Calculated properties

## perovskite-type SrTiO3 with 2 Na on the Sr sublattice and 1 vacancy on the O sublattice per 8 formula units, stress-free P1 structure, lowest-energy arrangement identified
HSE06 on r2SCAN+rVV10 geometries results
remark: not checked against measurements; its symmetry isn't settled
calculated band gap: 3.47 eV

## antipolar orthorhombic (Pbca) Hf0.5Zr0.5O2 doped with 18.8 cat.% Tm, charge-compensated by oxygen vacancies on 4.69% of the O sites, zero external stress, random alloy modelled by one Hf13Zr13Tm6O61 SQS
GGA-PBEsol results
remark: not checked against measurements; a more distorted form of the stress-free antipolar phase is lower; 4f levels left out
calculated band gap (counting any defect levels): 3.73 eV